Calculated properties

* a-InGaZnO (In:Ga:Zn = 1:3:2), O atom (bonded to 1 In and 2 Ga; 3.92 Å from the defect) (the lower in coupling of 2 such) at interstitial H (charge +1; as a hydroxyl; nearest metals Ga at 2.4 Å, Ga at 2.5 Å, Ga at 2.5 Å, Zn at 2.6 Å and In at 3.1 Å): LAK on r2SCAN geometries (remark: such values missed their lab check; a learned potential made the glass) C_Q(¹⁷O) 4.50 MHz
* amorphous In-Ga mixed oxide with a molar In-to-Ga ratio of 1:2, O atom (bonded to 2 In and 2 Ga; 2.76 Å from the defect) at an O vacancy (charge 0; the missing O was bonded to 3 Ga; nearest metals Ga at 1.6 Å, Ga at 2.0 Å, Ga at 2.1 Å, In at 3.3 Å and Ga at 3.4 Å): HSE06 on r2SCAN geometries (remark: such values missed their lab check; a learned potential made the glass; includes a lasting rearrangement of the glass) C_Q(¹⁷O) 2.05 MHz
* a-InGaZnO (In:Ga:Zn = 2:3:1), O atom (bonded to 2 In and 2 Ga at 1.88 to 2.29 Å), defect-free, quenched sample 5: LAK on r2SCAN geometries (remark: such values missed their lab check; a learned potential made the glass) C_Q(¹⁷O) -2.51 MHz
* amorphous In-Ga mixed oxide with a molar In-to-Ga ratio of 3:1, O atom (bonded to 3 In and 1 Ga; 3.68 Å from the defect) at an O vacancy (charge +2; the missing O was bonded to 3 In and 1 Ga; nearest metals In at 2.1 Å, Ga at 2.4 Å, In at 2.5 Å, In at 2.7 Å and Ga at 3.3 Å): r²SCAN (remark: such values missed their lab check; a learned potential made the glass) C_Q(¹⁷O) 2.14 MHz, asymmetry parameter of the nuclear quadrupole interaction 0.36
* amorphous In-Ga mixed oxide with a molar In-to-Ga ratio of 1:1, O atom (bonded to 1 In and 2 Ga; 2.97 Å from the defect) at an O vacancy (charge 0; the missing O was bonded to 3 Ga; nearest metals Ga at 1.5 Å, Ga at 1.6 Å, Ga at 2.4 Å, In at 3.4 Å and Ga at 3.4 Å): HSE06 on r2SCAN geometries (remark: such values missed their lab check; a learned potential made the glass) C_Q(¹⁷O) 5.62 MHz
* amorphous Ga-Zn mixed oxide with a molar Ga-to-Zn ratio of 1:1, O atom (bonded to 1 Ga and 2 Zn; 3.03 Å from the defect) at interstitial H (charge -1; as H on metal; nearest metals Zn at 1.6 Å, Zn at 1.8 Å, Ga at 3.1 Å, Ga at 3.2 Å and Zn at 3.3 Å): LAK on r2SCAN geometries (remark: such values missed their lab check; a learned potential made the glass; usually not the lowest form at this charge) C_Q(¹⁷O) 5.00 MHz
* amorphous Ga-Zn mixed oxide with a molar Ga-to-Zn ratio of 1:2, O atom (bonded to 1 Ga and 2 Zn; 3.15 Å from the defect) at an O vacancy (charge +2; the missing O was bonded to 1 Ga and 2 Zn; nearest metals Zn at 2.0 Å, Ga at 2.0 Å, Zn at 2.2 Å, Ga at 3.2 Å and Zn at 3.2 Å): r²SCAN (remark: such values missed their lab check; a learned potential made the glass; includes a lasting rearrangement of the glass) C_Q(¹⁷O) 4.60 MHz, asymmetry parameter of the nuclear quadrupole interaction 0.37
* a-InGaZnO (In:Ga:Zn = 1:1:2), O atom (bonded to 2 Ga and 1 Zn; 3.96 Å from the defect) at an O vacancy holding one H (charge -1; as H on metal; the missing O was bonded to 2 Ga and 1 Zn; nearest metals Ga at 1.5 Å, Ga at 1.7 Å, Zn at 2.1 Å, Zn at 3.2 Å and Zn at 3.4 Å): r²SCAN (remark: such values missed their lab check; a learned potential made the glass; metals trap two of the electrons, and in HSE06 such forms are almost never as stable as charge +1) C_Q(¹⁷O) 5.77 MHz, asymmetry parameter of the nuclear quadrupole interaction 0.29
* amorphous In-Ga-Zn oxide (In:Ga:Zn = 4:1:1), O atom (bonded to 3 In and 1 Ga; 3.10 Å from the defect) at an O vacancy holding two H (charge +2; as one H on metal and a hydroxyl; the missing O was bonded to 3 In and 1 Zn; nearest metals In at 2.1 Å, In at 2.3 Å, Zn at 2.3 Å, In at 2.6 Å and Ga at 3.3 Å): r²SCAN (remark: such values missed their lab check; a learned potential made the glass) C_Q(¹⁷O) 2.96 MHz, asymmetry parameter of the nuclear quadrupole interaction 0.27
* amorphous In-Ga mixed oxide with a molar In-to-Ga ratio of 1:5, O atom (bonded to 1 In and 2 Ga at 1.84 to 2.08 Å), defect-free, quenched sample 3: r2SCAN with semicore states (remark: such values missed their lab check; a learned potential made the glass) C_Q(¹⁷O) 4.48 MHz
* amorphous Ga-Zn mixed oxide with a molar Ga-to-Zn ratio of 1:5, O atom (bonded to 1 Ga and 3 Zn at 1.89 to 2.10 Å), defect-free, quenched sample 7: LAK on r2SCAN geometries (remark: such values missed their lab check; a learned potential made the glass) C_Q(¹⁷O) -1.58 MHz
* amorphous Ga-Zn oxide (Ga:Zn = 5:1), O atom (bonded to 3 Ga; 2.61 Å from the defect) at an O vacancy (charge +2; the missing O was bonded to 2 Ga and 1 Zn; nearest metals Ga at 2.1 Å, Ga at 2.5 Å, Zn at 2.6 Å, Ga at 2.9 Å and Ga at 3.3 Å): HSE06 on r2SCAN geometries (remark: such values missed their lab check; a learned potential made the glass; includes a lasting rearrangement of the glass) C_Q(¹⁷O) -4.76 MHz
* a-InGaZnO₄ model prepared by cooling at 3 K/ps, O atom (bonded to 2 Ga and 2 Zn; 3.76 Å from the defect) at interstitial H (charge +1; as a hydroxyl; nearest metals Ga at 2.2 Å, Zn at 2.4 Å, Zn at 2.4 Å, Zn at 2.5 Å and In at 2.7 Å): r²SCAN (remark: such values missed their lab check; a learned potential made the glass) C_Q(¹⁷O) 3.91 MHz, asymmetry parameter of the nuclear quadrupole interaction 0.72
* amorphous In-Ga-Zn oxide (In:Ga:Zn = 3:2:1), O atom (bonded to 2 In and 1 Ga; 3.62 Å from the defect) at an O vacancy holding two H (charge 0; as two H on metals; the missing O was bonded to 2 In, 1 Ga and 1 Zn; nearest metals Zn at 1.7 Å, Ga at 2.0 Å, In at 2.8 Å, In at 2.8 Å and In at 3.2 Å): LAK on r2SCAN geometries (remark: such values missed their lab check; a learned potential made the glass; includes a lasting rearrangement of the glass) C_Q(¹⁷O) 4.88 MHz
* a-InGaZnO (In:Ga:Zn = 3:1:1), O atom (bonded to 2 In and 1 Ga; to 3 In and 1 Ga without the defect; 3.41 Å from the defect) at an O vacancy holding one H (charge -1; as H on metal; the missing O was bonded to 4 In; nearest metals In at 2.2 Å, In at 2.3 Å, In at 2.5 Å, In at 2.6 Å and Ga at 3.5 Å): r²SCAN (remark: such values missed their lab check; a learned potential made the glass; it may ionize in a larger cell; metals trap two of the electrons, and in HSE06 such forms are almost never as stable as charge +1) C_Q(¹⁷O) 3.26 MHz, asymmetry parameter of the nuclear quadrupole interaction 0.62
* amorphous In-Zn mixed oxide with a molar In-to-Zn ratio of 2:1, O atom (bonded to 3 In and 1 Zn; 3.52 Å from the defect) at an O vacancy (charge +2; the missing O was bonded to 4 In; nearest metals In at 2.3 Å, In at 2.4 Å, In at 2.5 Å, In at 2.8 Å and Zn at 3.4 Å): r²SCAN (remark: such values missed their lab check; a learned potential made the glass; the sign means little, as η is near 1) C_Q(¹⁷O) -1.78 MHz, asymmetry parameter of the nuclear quadrupole interaction 0.99
* amorphous In-Zn mixed oxide with a molar In-to-Zn ratio of 1:2, O atom (bonded to 3 In and 1 Zn; 3.19 Å from the defect) at an O vacancy holding one H (charge +1; as H on metal; the missing O was bonded to 2 In and 2 Zn; nearest metals Zn at 2.0 Å, In at 2.1 Å, Zn at 2.1 Å, In at 2.5 Å and Zn at 2.9 Å): LAK on r2SCAN geometries (remark: such values missed their lab check; a learned potential made the glass) C_Q(¹⁷O) -3.25 MHz
* amorphous In-Ga-Zn oxide (In:Ga:Zn = 10:1:1), O atom (bonded to 2 In and 1 Ga; 3.47 Å from the defect) at interstitial H (charge -1; as a hydroxyl; nearest metals Ga at 2.5 Å, In at 2.7 Å, In at 2.9 Å, In at 2.9 Å and In at 2.9 Å): HSE06 on r2SCAN geometries (remark: such values missed their lab check; a learned potential made the glass; metals trap two of the electrons, and in HSE06 such forms are almost never as stable as charge +1) C_Q(¹⁷O) 3.99 MHz
* amorphous In-Ga-Zn oxide (In:Ga:Zn = 2:1:3), O atom (bonded to 1 In, 1 Ga and 1 Zn; 3.99 Å from the defect) at two interstitial H from a split H2 (charge 0; as one H on metal and a hydroxyl; the metals nearest to either H are Zn at 1.7 Å, Zn at 1.8 Å, Zn at 2.2 Å, In at 2.6 Å and In at 2.8 Å): HSE06 on r2SCAN geometries (remark: such values missed their lab check; a learned potential made the glass) C_Q(¹⁷O) 4.98 MHz
* amorphous In-Ga-Zn oxide (In:Ga:Zn = 5:1:6), O atom (bonded to 1 In and 3 Zn; 3.44 Å from the defect) at an O vacancy (charge 0; the missing O was bonded to 2 In and 1 Ga; nearest metals In at 1.6 Å, Ga at 1.7 Å, In at 2.4 Å, Zn at 3.3 Å and In at 3.6 Å): r²SCAN (remark: such values missed their lab check; a learned potential made the glass; it may ionize in a larger cell) C_Q(¹⁷O) -3.32 MHz, asymmetry parameter of the nuclear quadrupole interaction 0.76
* amorphous Ga2O3, O atom (bonded to 3 Ga at 1.83 to 2.09 Å), defect-free, quenched sample 8: LAK on r2SCAN geometries (remark: such values missed their lab check; a learned potential made the glass) C_Q(¹⁷O) 5.61 MHz
* amorphous In-Ga-Zn oxide (In:Ga:Zn = 1:4:1), O atom (bonded to 1 In, 2 Ga and 1 Zn; 3.71 Å from the defect) at an O vacancy (charge 0; the missing O was bonded to 2 Ga and 1 Zn; nearest metals Ga at 1.6 Å, Zn at 1.7 Å, Ga at 2.2 Å, Ga at 2.6 Å and In at 3.3 Å): HSE06 on r2SCAN geometries (remark: such values missed their lab check; a learned potential made the glass; the sign means little, as η is near 1) C_Q(¹⁷O) 1.70 MHz
* amorphous In-Ga mixed oxide with a molar In-to-Ga ratio of 2:1, O atom (bonded to 3 In and 1 Ga at 2.00 to 2.18 Å), defect-free, quenched sample 7: r2SCAN with semicore states (remark: such values missed their lab check; a learned potential made the glass) C_Q(¹⁷O) -1.05 MHz
* a-InGaZnO (In:Ga:Zn = 1:2:1), O atom (bonded to 2 Ga and 1 Zn; to 2 Ga and 2 Zn without the defect; 2.07 Å from the defect) at an O vacancy (charge +2; the missing O was bonded to 2 Ga and 1 Zn; nearest metals Zn at 2.1 Å, Ga at 2.3 Å, Ga at 2.9 Å, Ga at 3.0 Å and Zn at 3.7 Å): r²SCAN (remark: such values missed their lab check; a learned potential made the glass) C_Q(¹⁷O) 5.98 MHz, asymmetry parameter of the nuclear quadrupole interaction 0.49
* a-InGaZnO (In:Ga:Zn = 1:3:6), O atom (bonded to 1 Ga and 3 Zn; 3.25 Å from the defect) at an O vacancy (charge 0; the missing O was bonded to 2 Ga and 2 Zn; nearest metals Ga at 1.5 Å, Zn at 1.6 Å, Zn at 2.3 Å, Ga at 2.7 Å and Ga at 3.5 Å): HSE06 on r2SCAN geometries (remark: such values missed their lab check; a learned potential made the glass) C_Q(¹⁷O) 4.15 MHz
* amorphous Ga-Zn mixed oxide with a molar Ga-to-Zn ratio of 2:1, O atom (bonded to 2 Ga and 1 Zn; 3.36 Å from the defect) (the higher in coupling of 2 such) at an O vacancy with two H 3.4 and 5.8 Å away (charge +2; as one H on metal and a hydroxyl; the missing O was bonded to 2 Ga and 1 Zn; the metals nearest to the vacant site are Ga at 1.7 Å, Ga at 2.0 Å, Zn at 2.2 Å, Ga at 3.3 Å and Zn at 3.4 Å): HSE06 on r2SCAN geometries (remark: such values missed their lab check; a learned potential made the glass; includes a lasting rearrangement of the glass) C_Q(¹⁷O) 6.31 MHz